Calculated properties

CsLuSnS4 (space group R-3) by r2SCAN+rVV10 -> mass per unit volume 3.87 g/cc, E_coh per atom 4.41 eV atom⁻¹
monoclinic lithium strontium magnesium nitride LiSr2Mg2N3 (space group C2/c, no. 15) by GGA-PBE -> mass per unit volume 3.23 g/cc, decomposition energy (negative if stable) 93 meV per atom, E_coh per atom 3.48 eV atom⁻¹